First-principles data

With r²SCAN shifted to the HSE06 gap, we obtain for YAgMo2O8 (I-4m2) an onset of direct absorption at 1 per μm of 3.94 eV, a theoretical onset above band gap of 0.67 eV, an onset of direct absorption at 10 per μm of 4.47 eV, a direct absorption at 589 nm of 0.00 per μm and an efficiency of an ideal solar cell 0.5 μm thick by direct absorption of 0.1 %.
With DFT-r2SCAN, we obtain for Ni3RuPt (P-1) a volume of 12 Å³/atom.
Calculations on InCu3 (#139) with DFT-r2SCAN yield an energy of formation of 0.0 eV/atom.
Calculations on Na2AuZn3 (R-3m) with DFT-r2SCAN yield a nearest neighbours (Zn–Zn) of 2.66 Å, a nearest neighbours (Au–Zn) of 2.71 Å and a nearest neighbours (Na–Au) of 3.12 Å.
With DFT-r2SCAN, we obtain for Y5AuZn2 (I4/mcm) a nearest neighbours (Zn–Zn) of 2.48 Å, a nearest neighbours (Y–Zn) of 2.91 Å and a nearest neighbours (Y–Au) of 3.11 Å.
Calculations on Pu2InF8 (#8) with DFT-r2SCAN yield a net moment of 0.8 μB/atom.
With r²SCAN+rVV10, we obtain for HgCs2BrCl3 (#71) an energy above hull of 25 meV/atom, a cohesive energy of 2.75 eV/atom, a density of 4.36 g/cm³ and a formation energy with spin-orbit coupling of -1.646 eV/atom.
Calculations on C30H34O2 (#2) with r²SCAN+rVV10 yield a bulk over shear modulus of 2.05, a longitudinal sound speed of 3.95 km/s, a transverse sound speed of 2.15 km/s, a mean sound speed of 2.39 km/s, a Debye temperature of 350 K and a minimum lattice thermal conductivity of 1.1 W/(m K).